At the SevenNet-0+D3(BJ) (machine-learned potential) level, the neutral O_i defect in trigonal Zn6S3Se2Te [P3m1] (36-site supercell, all Δμ = 0 relative to the elemental phases) shows an E_f of -0.7 eV.
At the HSE06 level, a (111)-oriented surface of cubic WNb [Fd-3m] (film thickness 18.5 Å) (remark: doubtful: it includes the strain energy of another functional's geometry) shows a specific surface energy of 3.2 J m-2.
At the HSE06 level, a (010)-oriented surface of orthorhombic Pt5Rh6Ta [Cmmm] (film thickness 17.4 Å) shows a calculated band gap of 0.0 eV.
At the PBEsol level, a (11-20)-oriented surface of trigonal CuYS2 [P3m1] (film thickness 5.8 Å) shows a conduction band minimum below the vacuum level of 3.3 eV.
At the PET-OMAD-S (machine-learned potential) level, the Ga_Hg defect (site 1 of 2) in tetragonal Hg3MgSe4 [I-42m] (substituted fraction x = 1/12) shows a substitution energy E_sub of -0.7 eV.
At the MACE-MPA-0 (machine-learned potential) level, tetragonal Co3FeV4Ta4 [P422] shows a transverse sound velocity vt of the polycrystalline aggregate of 2.188 km s⁻¹ and a θD from elastic constants of 303.6 K.
At the HSE12s level, trigonal FeMgRb2H6 [P-3m1] shows a calculated band gap of 4.4 eV.
According to r2SCAN, the Sn_Ge defect in tetragonal Au6MgGe [P4/mmm] (substituted fraction x = 1/4) has a ⟨d⟩ from the doped site to its 12 NNs of 2.987 angstrom and a volumetric strain based on volume per atom of 0.865 %.
According to HSE06, the C_N defect in tetragonal U2N2Te [I4/mmm] (substituted fraction x = 1/10) has a total spin magnetic moment of the cell of 19 μB and a maximum site-projected spin moment of 1.509 μB.
At the HSE12s level, Ca substituting for Sr in Sr2IrAuC [P4/mmm] (1 in 12) shows a density of states within about 0.4 eV of the Fermi energy of 0.299 states/eV per atom.
According to HSE06, the As_S defect (site 6 of 7) in a sheet of Hf5S7Se3 (substituted fraction x = 1/14) has a calculated largest gap near EF of 1.229 eV and a calculated energy gap between occupied and unoccupied states of 0.000 eV.
According to r2SCAN, Co4Rh2Ni5 [P1] has a volume per atom of 11 Å³ per atom.
At the HSE06 level, the neutral In_Ga defect (site 4 of 4) in rhombohedral Ga4In3P3As4 [R3m] (calculated in a cell of 42 atoms) shows a calculated largest gap near EF of 0.697 eV and a calculated energy gap between occupied and unoccupied states of 0.697 eV.
According to HSE06, the Te_Hf defect in tetragonal HfGeO4 [I4_1/a] (substituted fraction x = 1/4) has a calculated largest gap near EF of 4.763 eV and a calculated energy gap between occupied and unoccupied states of 4.763 eV.
According to r2SCAN, a (001)-oriented surface of orthorhombic NiTiSc [Pnma] (film thickness 3.7 Å) has an electron work function of 2.8 eV.
According to r2SCAN, a (010)-oriented surface of monoclinic ZrHfN2 [C2/m] (film thickness 4.7 Å) has a nearest-neighbor distance averaged over all atoms of 2.102 angstrom, a film thickness measured between the outermost atomic centers of 3.019 angstrom and a shortest interatomic distance of 2.033 angstrom.
At the PBEsol level, the W_V defect in scheelite-type VYO4 (substituted fraction x = 1/4) shows a total spin magnetic moment of the cell of 1 μB and a maximum site-projected spin moment of 0.241 μB.
At the r2SCAN level, the Ge_Se defect in stannite-type SnZnCu2Se4 (with 6.25% germanium) shows a unit-cell edge length a of 5.673 angstrom, a lattice parameter c of 11.48 angstrom, a ⟨d⟩ from the doped site to its 4 NNs of 2.457 angstrom and a volumetric strain based on volume per atom of -0.056 %.
According to PBEsol, the Mg_Ag defect (site 1 of 2) in monoclinic TiCrAgS4 [P2/m] (substituted fraction x = 1/4) has a unit-cell edge length a of 5.855 angstrom, a unit cell dimension b of 3.412 angstrom, a lattice parameter c of 12.28 angstrom, a ⟨d⟩ from the doped site to its 6 NNs of 2.582 angstrom and a volumetric strain based on volume per atom of -0.981 %.
At the HSE06 level, the Ge_As defect in monoclinic Y4SbAsSe2 [P2/m] (substituted fraction x = 1/4) shows a substitution energy E_sub of 1.1 eV.
At the WC level, a (001)-oriented surface of orthorhombic NiScP [Pnma] (film thickness 3.5 Å) shows an electron work function of 2.3 eV.
According to HSE06, the Ga_Al defect in orthorhombic AlFe2CrB4 [Pmmm] (substituted fraction x = 1/4) (remark: doubtful: it includes the strain energy of another functional's geometry) has a substitution energy E_sub of 0.8 eV.
At the r2SCAN+SOC level, a (100)-oriented surface of tetragonal Nb2HfSi2 [P4/mbm] (film thickness 10.2 Å) shows a density of states within about 0.2 eV of the Fermi energy of 0.686 states/eV per atom.
At the r2SCAN+D3(BJ) level, the (100) surface of CaMgCu [P4/nmm] (16.9 Å film) shows a specific surface energy of 1.0 J m-2.
At the optB86b-vdW level, the (100) surface of Mg8Pd2Sn3 [Cmmm] (13.0 Å film) shows a calculated band gap of 0.0 eV.
According to rev-vdW-DF2, Hf3Sn2Se5Te5 [P1] has a density of states within about 0.4 eV of the Fermi energy of 0.232 states/eV per atom.
At the r2SCAN level, a thin (110)-oriented layer of PdPtMo (~11 Å thick, indexed on the ordered crystal's axes, outermost Pd replaced by Ag) shows an electron work function of 5.0 eV.
At the HSE06 level, Cs3KH4S2Se2 [P1] shows a median optical transition energy of 8.834 eV.
According to SCAN+rVV10, the neutral Vac_O defect in trigonal FeBaTeO6 [P312] (27-site supercell, all Δμ = 0 relative to the elemental phases) (remark: doubtful: it includes the strain energy of another functional's geometry) has an E_f of 2.9 eV.
At the r2SCAN level, the Cd_Sn defect (next to 2 Ag, 1 Au and 3 Pd) in monoclinic Sn6AgAu2Pd3 [C2/m] (substituted fraction x = 1/18) shows a substitution energy E_sub of 0.1 eV.
At the SevenNet-0+D3(BJ) (machine-learned potential) level, the neutral Vac_S defect (site 1 of 3) in trigonal TiZr2S6 [P-3m1] (36-site supercell, all Δμ = 0 relative to the elemental phases) shows an E_f of 2.1 eV.
According to r2SCAN+D3(BJ)-ATM, the Sc_Cu defect in T′-phase CuLa2O4 (substituted fraction x = 1/5) has a substitution energy E_sub of -5.6 eV.